Fe2NiLiF7 [P-1] | r²SCAN+U | density: 4.09 g/cm³ | energy above competing phases: 31 meV/atom
Tl6InAs3 [P21/m] | r²SCAN+rVV10 | volume: 28.8 Å³/atom
Sn2Ag2Se3 [Cm] | PBE | net moment: 0.00 μB/atom
sodium thallide [Cmcm] | r²SCAN | net moment: 0.00 μB/atom
Ta2VRe3 [P63/mmc] | r²SCAN | density: 16.89 g/cm³ | energy above competing phases: 247 meV/atom | cohesive energy: 7.44 eV/atom | states at Fermi level: 0.91 per eV per atom
TaLuN3 [Pbam] | r²SCAN | volume: 12.7 Å³/atom
RuCr2Li5O8 [C2] | r²SCAN | largest atomic moment: 2.17 μB | magnetisation: 0.00 T | lead of parallel spins over the best other order: -51 meV per magnetic atom
Mo2TmCsO8 [Pccm] | HSE06 (remark: 4f levels left out) | calculated least direct gap: 5.02 eV
Hg3Te2 [P2_1] | r²SCAN | energy of formation: -0.14 eV/atom
Rb2PtTe2 [Immm] | r²SCAN+rVV10 | energy of formation: -0.94 eV/atom
Fe2CoNi [Fm-3m] | r²SCAN | bulk modulus: 188 GPa
Ir2Sn3Te3 [R-3] | r²SCAN | density: 8.93 g/cm³ | energy above competing phases: 39 meV/atom | cohesive energy: 4.27 eV/atom
RuNi3Zn2O8 [R-3m] | r²SCAN | density: 6.16 g/cm³ | energy above competing phases: -14 meV/atom | cohesive energy: 4.59 eV/atom | states at Fermi level: 0.27 per eV per atom
Pt3DyB2 [P6/mmm] | PBE (remark: 4f moments left out) | net moment: 0.03 μB/atom
HgLiCsS2 [I-4m2] | r²SCAN | density: 5.16 g/cm³ | energy above competing phases: 18 meV/atom | cohesive energy: 2.76 eV/atom
Rb2CoS2 [Ibam] | PBE | largest atomic moment: 1.94 μB | magnetisation: 0.00 T | lead of parallel spins over the best other order: -93 meV per magnetic atom